Computed values

| formula | case | theory | remark | result |
|---|---|---|---|---|
| gaseous SiMe2I | name: iododimethylsilicon | ωB97M-V//ωB97X-D3(BJ) | - | proportion of Si 3p character in the extra electron's orbital in the optimised anion structure 50 %; proportion of Si 3s character in the extra electron's orbital in the optimised anion structure 22 %; proportion of I 5p character in the extra electron's orbital in the optimised anion structure 11 %; proportion of C 2p character in the extra electron's orbital in the optimised anion structure 7 %; proportion of H 1s character in the extra electron's orbital in the optimised anion structure 6 %; r.m.s. radius of the attached electron's orbital in the geometry-optimised anion 2.0 Å |
| gaseous SiH2MeCl | name: chloro(methyl)silane | ωB97M-V//ωB97X-D3(BJ) | the ion is at best metastable | proportion of Si 3p character in the extra electron's orbital in the optimised anion structure 52 %; proportion of Cl 3p character in the extra electron's orbital in the optimised anion structure 18 %; proportion of Si 3s character in the extra electron's orbital in the optimised anion structure 15 %; proportion of H 1s character in the extra electron's orbital in the optimised anion structure 10 %; r.m.s. radius of the attached electron's orbital in the geometry-optimised anion 2.0 Å |